Calculations on trigonal TiKRbCl6 (P312, trigonal) with r2SCAN+rVV10 shifted to the HSE06 gap yield an onset of direct absorption at 1 per μm of 3.70 eV, a calculated onset above band gap of 0.02 eV, an onset of direct absorption at 10 per μm of 3.73 eV, a direct absorption at 589 nm of 0.00 per μm and an efficiency of an ideal solar cell 0.5 μm thick by direct absorption of 0.5 %.
Calculations on C7H12ClNO6 (P-1) with r2SCAN+rVV10 shifted to the HSE06 gap yield an onset of direct absorption at 1 per μm of 4.15 eV, a calculated onset above band gap of 0.13 eV, an onset of direct absorption at 10 per μm of 4.33 eV, a direct absorption at 589 nm of 0.00 per μm and an efficiency of an ideal solar cell 0.5 μm thick by direct absorption of 0.0 %.
Calculations on monoclinic ErCuTe2O6Br (P21/c, monoclinic) with r2SCAN shifted to the HSE06 gap (remark: 4f levels left out) yield an onset of direct absorption at 1 per μm of 3.54 eV, a calculated onset above band gap of 0.07 eV, an onset of direct absorption at 10 per μm of 3.62 eV, a direct absorption at 589 nm of 0.00 per μm and an efficiency of an ideal solar cell 0.5 μm thick by direct absorption of 1.0 %.
Calculations on trigonal ZnTlNaF6 (P-31c, trigonal) with r2SCAN shifted to the HSE06 gap yield an onset of direct absorption at 1 per μm of 5.43 eV, a calculated onset above band gap of 0.50 eV, an onset of direct absorption at 10 per μm of 6.14 eV, a direct absorption at 589 nm of 0.00 per μm and an efficiency of an ideal solar cell 0.5 μm thick by direct absorption of 0.0 %.